In2GeSiO7 (Cm) (-1% biaxial strain in the (001) plane) was studied in SevenNet-0 (machine-learned potential), where its E_strain equals 1.297 meV per atom and its avg. in-plane stress (+ = tension) equals -1.601 GPa. Within PBE, Tl2SnCl6 (Fm-3m) is found to have a conduction-band effective mass of 0.54 m_e. orthorhombic TiBaTe2H2 (No. 25) (ε_biax = +1.5% in the (100) plane) was studied in SevenNet-0 (machine-learned potential) (remark: without LO-TO splitting), where its ω_max(Γ) equals 1788 cm^-1. MnZn2O3 (Cm) was studied in rigid-ion Morse (force field), where its Hill shear modulus equals 30.44 GPa, its Hill-averaged Young's modulus equals 84.57 GPa, its maximum zone-centre phonon frequency ω_max of the modelled cell equals 635.0 cm^-1, its Poisson's ratio (Voigt–Reuss–Hill average) equals 0.389, its polycrystalline longitudinal elastic wave velocity vl equals 5.657 km s⁻¹ and its transverse sound velocity vt of the polycrystalline aggregate equals 2.412 km s⁻¹.